Simulation summary

VFe4 in I4/mmm
functional: PET-OMat-S (machine-learned potential)
modulus of rigidity (Hill average): 78.11 GPa
aggregate Young's modulus Y (VRH): 201.4 GPa
elastic stiffness coefficient c11: 233.5 GPa
elastic stiffness coefficient c12: 124.7 GPa
elastic stiffness coefficient c13: 114.3 GPa
elastic stiffness coefficient c33: 258.4 GPa